When Fe2Co3Si (P-3m1) is calculated with r2SCAN, the shear modulus is 122 GPa and the Young's modulus is 307 GPa. We ran DD-r2SCANH on tetragonal silicon disulfide and found that its excess of the least direct gap over the band gap by DD-r2SCANH is 0.12 eV. We ran r2SCAN+rVV10 on the (001) face of ordered Ga0.5Al1.5Te3 (P21) and found that its surface energy is 0.12 J/m2. We ran r2SCAN on Mn3Co2Si3 (P63/mcm) and found that its formation energy is -0.38 eV/atom. When ZnIn2GeN4 (I-42m) is calculated with r2SCAN+rVV10, the shear modulus is 71 GPa and the Young's modulus is 186 GPa. When the (116) surface of Ba3Ir4Ge16 (I4/mmm) is calculated with r2SCAN+rVV10, the work function is 4.12 eV. We ran PBEsol on RhAu2Hg2Cd3 (C2/m) and found that its calculated band gap is 0.00 eV. When La6Pd7Se3 (P4/mmm) is calculated with r2SCAN, the formation energy is -1.36 eV/atom. When Fe4BAs2 (I4/mcm) is calculated with r2SCAN, the magnetic moment is 1.34 μB/atom. When KAg3GaTa3O12 (R-3m) is calculated with r2SCAN, the formation energy is -1.96 eV/atom. When TlYW2O8 (C2/c) is calculated with HSE06, the calculated least direct gap is 4.16 eV and the calculated band gap with spin-orbit coupling is 4.02 eV. When YSc8GaS10 (P-1) is calculated with r2SCAN, the density is 3.43 g/cm³, the energy above competing phases is 44 meV/atom, the cohesive energy is 5.50 eV/atom and the states at Fermi level is 0.24 per eV per atom. When Li6ZnGe3Te2S8 (C2) is calculated with the study of doping limits (r2SCAN+rVV10, against HSE06's band edges), the p-type doping limit above the valence-band top is 1.06 eV, the n-type doping limit below the conduction-band bottom is 1.07 eV and the lower doping limit is 1.06 eV. When Na12V4O15(O2) (P1) is calculated with HSE06, the calculated least direct gap is 4.76 eV. We ran r2SCAN on RuZn3 (Pm-3m) and found that its bulk modulus is 160 GPa. We ran r2SCAN on Nd2Cu2O5 (Pbam) and found that its density is 7.66 g/cm³ and its energy above competing phases is 31 meV/atom. When ordered Ba0.75Sr0.25Ag2SiS4 (P222) is calculated with r2SCAN, the electronic permittivity by r2SCAN is 5.76. When CoAlO3 (Pna21) is calculated with r2SCAN, the density is 5.38 g/cm³, the energy above competing phases is 90 meV/atom and the cohesive energy is 5.60 eV/atom. We ran r2SCAN on bismuth scandate (R3c) and found that its magnetic moment is 0.00 μB/atom. When W3Ga2Si4 (I4/mmm) is calculated with r2SCAN+rVV10, the volume is 13.9 Å³/atom. We ran r2SCAN on Pd2Ag (I4/mmm) and found that its magnetic moment is 0.00 μB/atom. When AlPaBr4Cl3F (P1) is calculated with r2SCAN, the formation energy is -1.96 eV/atom. When Mg2MnN2 (C2/m) is calculated with r2SCAN+rVV10, the largest atomic moment is 2.93 μB, the magnetisation is 0.00 T and the lead of parallel spins over the best other order is -186 meV per magnetic atom. We ran r2SCAN+rVV10 on Mg2BN2Br (P-6m2) and found that its calculated band gap is 1.75 eV.